- gas-phase oxidative addition WCp2 + Cl2 → WCp2Cl2: PW6B95-D3(BJ)//ωB97X-D3(BJ) (remark: the same calculation in ωB97M-V missed its lab check on activation energies; strong spin-orbit coupling is left out) activation enthalpy ΔH‡ at 298 K for the triplet pathway from isolated reactants -11.6 kJ mol⁻¹
- the gas-phase ligand exchange ReCl5 + SiH3N(CH3)2 → Re(N(CH3)2)Cl4 + SiH3Cl: PBE0-D3(BJ)//ωB97X-D3(BJ) (remark: not checked against measurements; strong spin-orbit coupling is left out) activation enthalpy ΔH‡ at 298 K for the triplet pathway from isolated reactants -10.3 kJ mol⁻¹
- the gas-phase protolysis Rh(OH)2Cl + H2O → Rh(OH)3 + HCl: CCSD(T)//ωB97X-D3(BJ) (remark: the same calculation in ωB97M-V missed its lab check on activation energies; its basis overbinds saddles with such heavy atoms, so the barrier is probably too low) enthalpic barrier at 298 K from infinitely separated reactants along the singlet reaction path 53.6 kJ mol⁻¹
- gas-phase formation of CH3Si(CH3)2PH2 and CH4 from Si(CH3)4 and PH3 by protonolysis: ωB97M-V//ωB97X-D3(BJ) (remark: this method missed its lab check on activation energies) enthalpic barrier at 298 K from infinitely separated reactants along the singlet reaction path 287.7 kJ mol⁻¹